Simulation summary

W diffusion along the coincidence interface of Ru(0001) with Ta-terminated WC-type TaN(0001), lattices matched 16:13 by surface cells, in-plane rotation 13.9°, TaN lattice strained to fit by 2.2% and 2.2% | r²SCAN (remark: this method missed its lab check; an idealized interface; metastable, as the host can rebuild around the defect) | energy of the pair of substitutional W and a vacancy on Ru sites above the most stable state of W there 1.38 eV